Calculations on interstitial H in amorphous Ga-Zn oxide (Ga:Zn = 1:2) (mean over O sites bonded to 2 Ga + 2 Zn) with r²SCAN (remark: a learned potential made the glass; not checked against measurements) yield a ΔE_site relative to the average oxygen site (charge +1) of 0.22 eV. Calculations on the gas-phase ligand exchange WBr5 + Si2H6 → WHBr4 + SiH3SiH2Br with ωB97X-D3(BJ) yield a reaction entropy change ΔS at 298 K and a pressure of 1 bar of 25.3 J/(mol K) and a change in zero-point energy on reaction of 3.2 kJ mol⁻¹. Calculations on a Si dangling bond (backed by three Si, a centre of the Pb family) near the interface of Si4O5N2/Si(001) (0.9 Å into the Si from interface 1, total charge 0, reaction: Si• + HF → Si-F + H) with LC-ωPBE (remark: one path at one site in one model; a route with other bond changes is lower; the released atom ends up bonded, not free; an end point may not be fully relaxed; more than one step, with one saddle converged; not checked against measurements) yield a reverse reaction barrier of 1.66 eV. With optB88-vdW//rev-vdW-DF2, we obtain for the Rh(111) surface reaction Rh(acac)3* + O* → Rh(CH3C(O)CHC(CH2)O)(acac)2* + OH* (acac: acetylacetonate) (remark: this method puts whole depositions too far uphill) a surface reaction energy ΔE, each adsorbate in its own cell of -0.79 eV. Calculations on B on Si's site next to a vacancy of C in 4H-SiC (P63mc) (4H polytype, charge 0, spin 1/2, on the hexagonal site of C and the quasi-cubic site of Si, about Cs symmetry, nucleus: Si with 4 C at 1.88 Å, 3.04 Å from the atom with the most spin, mean of 2 alike) with HSE (remark: the isotropic part lacks core polarization) yield an isotropic HFCC of ²⁹Si of -25.7 MHz and an anisotropic part b of the silicon-29 hyperfine interaction (where A∥ = a + 2b) of -2.17 MHz. With r²SCAN, we obtain for the (41-51) twin boundary in WC-type WC (remark: not checked against measurements) an ideal work of separation of 4.39 J/m^2. With r²SCAN, we obtain for interstitial H in Hf (P63/mmc) (under 1 bar of H2, if no compound forms) (remark: beyond the dilute limit, so only a formal value) a log₁₀ solubility of H (H/host atomic ratio) at 100 °C of 2.3, a log₁₀ solubility of H (H/host atomic ratio) at 400 °C of -0.1 and a log₁₀ solubility of H (H/host atomic ratio) at 800 °C of -1.2. With GGA-PBEsol, we obtain for monoclinic (P21/c) HfO2 with Al on 6.25% of the cation sites and Nb on 6.25% of the cation sites (stress-free, one quasi-random Hf28Al2Nb2O64 cell) (remark: not checked against measurements) a calculated band gap (counting any defect levels) of 3.03 eV. Calculations on a surface Hf atom (bonded to 4 O, and to 2 O of the adsorbate; 0.8 Å below the adsorbate-free surface's top heavy atom) beside reacted acetylacetone (enol) (split into C5H7O2 (on Hf) and H (on O)) on bare monoclinic HfO2(001) (coverage 0.95 per nm²) with r2SCAN on r2SCAN+rVV10 geometries (remark: the surface is metastable, as it has a lower form; other products may be lower) yield a Bader effective charge of hafnium in the ground state of 2.59 e and a net Bader charge of the core-ionized hafnium atom, core-hole charge included of 2.74 e. With binary-encounter-Bethe (BEB) theory on Hartree-Fock orbitals with an ωB97M-V threshold, we obtain for gaseous Ge(NMe2)3 (name: tris(dimethylamido)germanium) (remark: not checked against measurements) a total ionisation cross section σ_ion for 8 eV electrons of 0.270 Å², a total ionisation cross section σ_ion for 10 eV electrons of 0.800 Å², a total ionisation cross section σ_ion for 12 eV electrons of 1.80 Å², a total ionisation cross section σ_ion for 15 eV electrons of 3.88 Å², a total ionisation cross section σ_ion for 20 eV electrons of 9.33 Å² and a total ionisation cross section σ_ion for 30 eV electrons of 17.8 Å². With r2SCAN+rVV10, we obtain for the reaction HfCl4 → HfCl3* + Cl* on disordered RuO2 layer on Ru(0001), with 3.8 OH per nm² (a model of ruthenium's native oxide) (1.57 nm² cell) (remark: this method missed its lab check on barriers; from a constrained structure, not a true saddle; includes a change of the surface's moments; one patch of a glass that a learned potential made) an activation barrier from the adsorbed state of 0.27 eV. Calculations on the reaction ZnCl2* + PMe3(g) → ZnCl2(PMe3)* at a top Zn atom (originally bonded to 3 O) on bare wurtzite ZnO(10-10) (1.34 nm² cell) with HSE06-D3(BJ)//r2SCAN+rVV10 (remark: not checked against measurements; a state may be metastable) yield a reaction energy of the ligand's uptake of -1.51 eV.